DFT results

Sr4PBiO (I4mm) / r2SCAN+D3(BJ) (remark: doubtful: it includes the strain energy of another functional's geometry) / ΔEf -1.8 eV atom⁻¹
Sn4Ge2Si3C3 (P1) / GAM / near-Fermi-level density of states (DOS, window half-width ≈ 0.4 eV) 0.102 states/eV per atom / E_mix (ref. Ge2SiC and Sn2SiC, both R3m) 20.64 meV/atom
Ga3Sc5N8 (R-3m) / PET-MAD-S 1.6 (machine-learned potential) (remark: without LO-TO splitting) / top zone-centre optical mode 722 cm⁻¹
Mg3VO4 (P2/c), -3.6% biaxial strain in the (100) plane / GGA-PBEsol (remark: doubtful: two programs disagree under PBEsol) / total energy per atom referenced to zero strain 28.12 meV/atom